Computed values

crystal	case	method	remark	energy relative to the m-phase [meV per formula unit]
antipolar Pbca-HfO2 with 9.38% of the host cations replaced by aluminum and 9.38% by phosphorus	zero external stress, random alloy modelled by one Hf26Al3P3O64 SQS	HSE06 on r²SCAN+rVV10 geometries	not checked against measurements	198.6